1. (2×2)-O/Ru(0001) (0.25 ML, hcp hollow), O atom (in a molecule with no bond to the surface; bonded to C and Si) of intact adsorbed SiMe3(OEt), adsorption density 0.99 nm⁻²: r2SCAN on r2SCAN+rVV10 geometries atoms-in-molecules (AIM) charge on O in the ground state -1.39 e, final-state Bader charge of O, including the core-hole charge -0.80 e, Bader electron gain ΔN of the adsorbate in response to core ionization (overestimates the transferred charge) 0.27
2. Cl-terminated Si(111) (one Cl per top-layer Si atom), O atom (bonded to 2 Si of the surface) of reacted H2O2 (split into H2O (with no bond to the surface) and O (on Si)), adsorption density 0.87 nm⁻²: r2SCAN on r2SCAN+rVV10 geometries (remark: other products may be lower) atoms-in-molecules (AIM) charge on O in the ground state -1.64 e, final-state Bader charge of O, including the core-hole charge -0.97 e, Bader electron gain ΔN of the adsorbate in response to core ionization (overestimates the transferred charge) 0.32